Computed values

BiKSSe (R3m) / PBEsol / lowest optical phonon frequency at Γ (imaginary shown as negative): 70.72 1/cm / average ε_∞: 8.558 / lattice thermal conductivity at 300 K, averaged over x, y and z: 1.886 W/(m K) / κ_ph(300 K) perpendicular to the c axis: 2.214 W/(m K) / phonon thermal conductivity along the c-axis at 300 K: 1.230 W/(m K) / κ_l,avg (300 K, no isotope scattering): 1.892 W/(m K)
Pt5Ta (Cmmm), 8 GPa / PET-MAD-S 1.6 (machine-learned potential) / lowest optical phonon frequency at Γ (imaginary shown as negative): 95.99 1/cm